- Na₆Ta₃Cl₁₃ (Fm3̄m): DFT-r2SCAN mass density 3.23 g/cm³, atomization energy per atom 3.87 eV/atom
- Bi2WO7 (Cm): r2SCAN+rVV10 mass density 8.61 g/cm³, ΔE vs. competing phases 52 meV atom⁻¹, atomization energy per atom 5.01 eV/atom
- ScZr₃N₅ (Pbam): DFT-r2SCAN mass density 5.90 g/cm³, atomization energy per atom 6.84 eV/atom, DOS(EF) 0.014 per eV per atom
- WCu₃ (P1̄): DFT-r2SCAN mass density 12.20 g/cm³, ΔE vs. competing phases 66 meV atom⁻¹, atomization energy per atom 4.85 eV/atom, DOS(EF) 0.34 per eV per atom
- Ti3SiO8 (P21/c): r2SCAN+U mass density 4.25 g/cm³
- NiCoSnS₄ (P4₁22): r2SCAN+rVV10 mass density 5.03 g/cm³, ΔE vs. competing phases 41 meV atom⁻¹, atomization energy per atom 4.17 eV/atom, DOS(EF) 0.15 per eV per atom
- RhVS3 (P3m1): r2SCAN+rVV10 mass density 5.14 g/cm³, ΔE vs. competing phases 137 meV atom⁻¹, atomization energy per atom 4.81 eV/atom, DOS(EF) 0.06 per eV per atom
- NiW₂O₆ (P4₂/mnm): r2SCAN+U mass density 8.72 g/cm³, ΔE vs. competing phases 8 meV atom⁻¹